Calculated properties

optB88-vdW on rev-vdW-DF2 geometries gives an ordered monolayer of the amine C12H27N (R-NH2 → RNH2*, R = dodecyl) on bare Ag(111) (4.63 molecules per nm², 1 per cell) (remark: not checked against measurements) a grafting energy per molecule from the vapour onto the ungrafted surface (favourable when negative) of -1.82 eV.

r²SCAN ΔSCF predicts that an O atom (bonded to 3 Hf at 2.03 to 2.29 Å; 3.3 Å from the defect's centre; 4.4 Å into the amorphous HfO2 from the electrode's outer plane) at interstitial O (1.8 Å into the amorphous HfO2 from the electrode's outer plane) in a stack of Ti3AlC(001)–amorphous HfO2–Ti3AlC(001) junction (remark: atoms' shifts narrowly missed their lab check; one small model of the interface; the stack's own moments are left out; the shift's zero is unsure by a few tenths of an eV) has a ΔBE(O 1s) vs. the defect-free a-HfO2 average at 3–5.5 Å from the metal of 0.24 eV.

r²SCAN+rVV10 gives a C atom (in C6H18N3Zr; bonded to 3 H and N; one of 6 alike) of the adsorbed product of the step O-H* + Zr(NMe2)4 → O-Zr(NMe2)3* + HNMe2 on hydroxylated β-Ga2O3(010), with 5.8 terminal OH and 5.8 bridging OH per nm² (coverage 0.73 per nm²) (remark: the product may have lower forms) a distance from C to its nearest bonded H neighbour of 1.09 Å, a longest C–H bond length of 1.10 Å, a bonded C–N distance of 1.44 Å and a vertical distance above the highest heavy atom of the adsorbate-free surface of 3.1 Å.

r²SCAN on HSE06 geometries gives Mn on C's site in C (Fd-3m) (charge 0, spin 1/2, about D2d symmetry, nucleus: C with 4 C at 1.51 to 1.55 Å, 2.55 Å from the atom with the most spin, mean of 4 alike) a spin density integrated over the atom's Voronoi cell of 0.017 electrons.

DD-PBE0 on HSE06 geometries gives a Tc substitutional on Ti in rutile titanium(IV) oxide (P4_2/mnm, No. 136) (charge -1, spin 1, about D2h symmetry, nucleus: Ti with 6 O at 1.93 to 1.99 Å, 3.58 Å from the atom with the most spin, mean of 4 alike) (remark: hardly checked against measurements for such a metal; much of the isotropic part may be the PAW potential's error; the orbital term is left out, and may be large) an isotropic part of the ⁴⁷Ti hyperfine tensor of -0.36 MHz.

G0W0@ωB97X-D3(BJ)//ωB97X-D3(BJ) gives gaseous SnCl4(SMe2) (name: tetrachloro(dimethyl sulfide)tin) a binding energy of occupied level 1, counted from the highest, with levels of like energy grouped of 10.4 eV.

optB88-vdW//rev-vdW-DF2 gives Al(CH3)2Cl* on Al-terminated RuAl(100) precovered with 14.9 Al*/nm² (1.07 nm² cell) (remark: the same calculation in rev-vdW-DF2 missed its lab check on clean surfaces; the layer is metastable) an adsorption energy ΔE_ads (exothermic negative) of -1.26 eV and an adsorption energy difference from the bare surface (positive if weaker) of 0.53 eV.

rev-vdW-DF2 with HSE06 band edges predicts that the Li interstitial in cubic InAl3As4 (P-43m, No. 215) (an ordered alloy, with the pure elements as reservoirs) (remark: a lower state may be missing; not checked against measurements) has a defect formation energy at mid-gap of -0.40 eV and a defect charge state q (EF at midgap) of 1 e.

ωB97M-V/C-PCM//B3LYP-D4 predicts that the breaking of the Ti-O bond in a cluster model of TiO2, Ti(OH)2F-OTi(OH)3, on reaction with HF2⁻ in the aqueous phase (3 further explicit waters, etchant at 1 mol/L, a path on which the metal first binds the new group) (remark: this method missed its lab check; the metal has fewer neighbors than in many solids, so may react far more easily than its film; the metal may hold too few waters; ωB97M-V's barriers on metals are below measured ones; forms with a further bridge, which can be much lower, were left out) has a log10 of the pseudo-first-order Eyring rate constant per bond in s⁻¹ at 25 °C and 1 mol/L etchant of 1.3.

r2SCAN meta-GGA predicts that a single indium vacancy near the interface of fully strained In0.5Ga0.5As on (001)-oriented InP (6.7 Å into the InP from interface 1, at a site bonded to 4 P) (remark: one site in one model; a metastable level in HSE06; the defect moves or rebonds away from this site; not converged with the cell's size; the same calculation in HSE06 missed its lab check) has an E(-1/-2) − EV, with EV of In0.5Ga0.5As of 0.06 eV.

HISS gives the complex formed by a Ga vacancy and a Be substitutional on Ga in zinc-blende gallium monoarsenide (net spin 2 μB at charge -2 and 1 μB at charge -3) (remark: the pair isn't bound at some charges) a ΔQ (-2/-3) of 3.93 amu^½ Å and a ΔR_max between charge states -2 and -3 of 0.32 Å.

rev-vdW-DF2 predicts that CH2OH adsorbate on Ru(0001) predosed with 2.9 tmm per square nanometre (1.02 nm² cell, tmm: trimethylenemethane) has a closest C(ads)–Ru(surf) contact of 2.14 Å, a closest O(ads)–Ru(surf) contact of 2.31 Å, a longest C–H bond in the adsorbed species of 1.14 Å, a C–O bond distance in the adsorbate of 1.47 Å and an O–H bond distance in the adsorbate of 0.98 Å.

RPBE on r²SCAN geometries predicts that the Ti interstitial in orthorhombic molybdenum hemicarbide (Pbcn, No. 60) (remark: not checked against measurements) has an E_sol(Ti) vs. bulk Ti of 4.24 eV.

B3LYP-D4/C-PCM gives the third transition state in the aqueous cleavage of the Si-O bond of Si(OH)2F-OH by acid hydrolysis with H3O⁺ (3 further explicit waters, etchant at 1 mol/L, associative path; at this point: H transfer) a r(Si–O_leaving) of 1.910 Å and an abs(ν_imag) of 438 cm-1.

HSE06 on r²SCAN geometries predicts that an O atom (bonded to 2 Ga and 1 Zn at 1.84 to 1.95 Å) in amorphous In-Ga-Zn oxide (In:Ga:Zn = 2:3:1) (defect-free, quenched sample 3) (remark: such values missed their lab check; a learned potential made the glass) has a ¹⁷O NMR quadrupolar coupling parameter C_Q of 5.06 MHz.

r2SCAN meta-GGA predicts that the silicon adatom on the molybdenum/silicon-terminated (103) face of MoSi2 (C11b) (ideal cut) (remark: this method missed its lab check on pure metals' adatoms; may include the magnetism of the slab's underside; this ideal face wouldn't be stable in equilibrium) has a diffusion barrier Em along [010] of 0.57 eV, a migration barrier along [010] relative to the lowest metastable state on the path of 0.31 eV and a migration barrier across [010] of 1.04 eV.